Simulation summary

Calculations on gaseous ZrCp(NMe2) (name: (cyclopentadienyl)(dimethylamido)zirconium) with ωB97M-V//ωB97X-D3(BJ) yield a Zr 4d share of the orbital emptied by vertical ionization of 52 %, a Zr 5s share of the orbital emptied by vertical ionization of 41 % and a root-mean-square radius of the orbital emptied by vertical ionization of 1.9 Å.
With ωB97M-V//ωB97X-D3(BJ), we obtain for gaseous ZrF2(OH) (name: difluoro(hydroxo)zirconium) a Zr 4d share of the orbital emptied by vertical ionization of 62 %, a Zr 5s share of the orbital emptied by vertical ionization of 34 % and a root-mean-square radius of the orbital emptied by vertical ionization of 1.6 Å.
Calculations on gaseous ZrCpCl (name: chloro(cyclopentadienyl)zirconium) with ωB97M-V//ωB97X-D3(BJ) yield a Zr 4d share of the orbital emptied by vertical ionization of 53 %, a Zr 5s share of the orbital emptied by vertical ionization of 42 % and a root-mean-square radius of the orbital emptied by vertical ionization of 1.8 Å.
With ωB97M-V//ωB97X-D3(BJ), we obtain for gaseous ZrCpMe (name: (cyclopentadienyl)(methyl)zirconium) a Zr 4d share of the orbital emptied by vertical ionization of 49 %, a Zr 5s share of the orbital emptied by vertical ionization of 44 %, a C 2p share of the orbital emptied by vertical ionization of 5 % and a root-mean-square radius of the orbital emptied by vertical ionization of 1.9 Å.
With ωB97M-V//ωB97X-D3(BJ), we obtain for gaseous ZrClI (name: chloroiodozirconium) (remark: not a one-electron transition, so may not be a spectrum's first strong band) a Zr 4d share of the orbital emptied by vertical ionization of 81 %, a Zr 5s share of the orbital emptied by vertical ionization of 11 %, a share of the orbital emptied by vertical ionization that lies outside the free atoms' occupied shells of 6 % and a root-mean-square radius of the orbital emptied by vertical ionization of 1.4 Å.
With ωB97M-V//ωB97X-D3(BJ), we obtain for gaseous ZrOI (name: iodooxozirconium) a Zr 4d share of the orbital emptied by vertical ionization of 54 %, a Zr 5s share of the orbital emptied by vertical ionization of 39 %, a share of the orbital emptied by vertical ionization that lies outside the free atoms' occupied shells of 6 % and a root-mean-square radius of the orbital emptied by vertical ionization of 1.7 Å.
With ωB97M-V//ωB97X-D3(BJ), we obtain for gaseous ZrFCl2 (name: dichlorofluorozirconium) a Zr 4d share of the orbital emptied by vertical ionization of 68 %, a Zr 5s share of the orbital emptied by vertical ionization of 26 %, a share of the orbital emptied by vertical ionization that lies outside the free atoms' occupied shells of 5 % and a root-mean-square radius of the orbital emptied by vertical ionization of 1.5 Å.
With ωB97M-V//ωB97X-D3(BJ), we obtain for gaseous Zr(NMe2)2 (name: bis(dimethylamido)zirconium) (remark: a ground state's spin is unsure; spin-contaminated; not a one-electron transition, so may not be a spectrum's first strong band) a Zr 4d share of the orbital emptied by vertical ionization of 49 %, a Zr 5s share of the orbital emptied by vertical ionization of 47 % and a root-mean-square radius of the orbital emptied by vertical ionization of 1.9 Å.
With ωB97M-V//ωB97X-D3(BJ), we obtain for gaseous ZrFCl (name: chlorofluorozirconium) (remark: not a one-electron transition, so may not be a spectrum's first strong band) a Zr 4d share of the orbital emptied by vertical ionization of 89 %, a share of the orbital emptied by vertical ionization that lies outside the free atoms' occupied shells of 8 % and a root-mean-square radius of the orbital emptied by vertical ionization of 1.4 Å.
Calculations on gaseous ZrCpBr (name: bromo(cyclopentadienyl)zirconium) with ωB97M-V//ωB97X-D3(BJ) yield a Zr 4d share of the orbital emptied by vertical ionization of 55 %, a Zr 5s share of the orbital emptied by vertical ionization of 40 % and a root-mean-square radius of the orbital emptied by vertical ionization of 1.8 Å.
Calculations on gaseous ZrCl(OH) (name: chloro(hydroxo)zirconium) with ωB97M-V//ωB97X-D3(BJ) (remark: a ground state's spin is unsure; not a one-electron transition, so may not be a spectrum's first strong band) yield a Zr 4d share of the orbital emptied by vertical ionization of 90 %, a share of the orbital emptied by vertical ionization that lies outside the free atoms' occupied shells of 7 % and a root-mean-square radius of the orbital emptied by vertical ionization of 1.4 Å.
Calculations on gaseous ZrCp(OH)2 (name: (cyclopentadienyl)dihydroxozirconium) with ωB97M-V//ωB97X-D3(BJ) yield a Zr 4d share of the orbital emptied by vertical ionization of 72 %, a Zr 5s share of the orbital emptied by vertical ionization of 20 %, a C 2p share of the orbital emptied by vertical ionization of 4 % and a root-mean-square radius of the orbital emptied by vertical ionization of 1.6 Å.
With ωB97M-V//ωB97X-D3(BJ), we obtain for gaseous Zr(MeCp) (name: (methylcyclopentadienyl)zirconium) (remark: a ground state's spin is unsure) a Zr 4d share of the orbital emptied by vertical ionization of 81 %, a C 2p share of the orbital emptied by vertical ionization of 8 %, a Zr 5s share of the orbital emptied by vertical ionization of 7 % and a root-mean-square radius of the orbital emptied by vertical ionization of 1.7 Å.
With ωB97M-V//ωB97X-D3(BJ), we obtain for gaseous Zr(SH) (name: (sulfanyl)zirconium) (remark: a ground state's spin is unsure) a Zr 4d share of the orbital emptied by vertical ionization of 66 %, a Zr 5s share of the orbital emptied by vertical ionization of 26 %, a share of the orbital emptied by vertical ionization that lies outside the free atoms' occupied shells of 5 % and a root-mean-square radius of the orbital emptied by vertical ionization of 1.7 Å.
With ωB97M-V//ωB97X-D3(BJ), we obtain for gaseous ZrCl (name: zirconium monochloride) (remark: a ground state's spin is unsure) a Zr 4d share of the orbital emptied by vertical ionization of 92 %, a share of the orbital emptied by vertical ionization that lies outside the free atoms' occupied shells of 6 % and a root-mean-square radius of the orbital emptied by vertical ionization of 1.4 Å.